We ran LAK on r²SCAN geometries on an O atom (neighbours Ga at 1.85 Å (which has 3 O), In at 2.07 Å (6 O), In at 2.08 Å (5 O); 2.69 Å from the defect) at an O vacancy holding one H (charge +1; as H on metal; the missing O was bonded to 2 Ga and 1 Zn; nearest metals Ga at 1.8 Å, Zn at 2.0 Å, Ga at 2.8 Å, In at 2.9 Å and In at 3.4 Å) in InGaZnO4 (amorphous) (remark: such values missed their lab check; a learned potential made the glass; includes a lasting rearrangement of the glass) and found that its ¹⁷O quadrupolar coupling constant C_Q is 4.64 MHz and its EFG asymmetry parameter η is 0.20.